Computed values

Compound & Case & Method & Remark & Core-level Ga 2p binding-energy shift (relative to its element's mean in the defect-free film) [eV] \\
\hline
amorphous InGaZnO4 & Ga atom (neighbours O at 1.83, 1.85 and 1.90 Å; H at 1.58 Å; nearest metal Ga at 3.09 Å; 1.58 Å from the defect) at an O vacancy holding one H (charge +1; as H on metal; the missing O was bonded to 1 In and 3 Ga; nearest metals Ga at 2.0 Å, Ga at 2.3 Å, Ga at 2.4 Å, In at 2.5 Å and Ga at 3.7 Å) & r2SCAN ΔSCF & not checked against measurements; a learned potential made the glass; without the cell's charged background, about 0.2 eV higher per unit of positive charge & -0.04 \\